DFT results

* fluorinated (-111) surface of monoclinic HfO2 with 18.3 F atoms per nm², surface F atom (bonded to Hf, and to Hf of the adsorbate; 0.5 Å above the adsorbate-free surface's top heavy atom) beside intact adsorbed HfCp(NMe2)3, at a coverage of 0.76/nm²: PBEsol ΔSCF on r2SCAN+rVV10 geometries (remark: its lab check passed, but had no case like this; the surface is metastable, as it has a lower form; a bond of the surface opens) F 1s binding energy (referenced to the vacuum level of the adsorbate-free surface, calibrated to one measured line) 692.46 eV
* pristine (10-10) facet of β-phase Si3N4, F atom (bonded to H, and to Si of the surface) of intact adsorbed HF, at a coverage of 0.76/nm²: r2SCAN ΔSCF on r2SCAN+rVV10 geometries (remark: its lab check passed, but had no case like this; at best metastable, as a reacted form is lower; less sure, as electrons probably drifted into a level that the hole pulls down) F 1s binding energy (referenced to the vacuum level of the adsorbate-free surface, calibrated to one measured line) 695.91 eV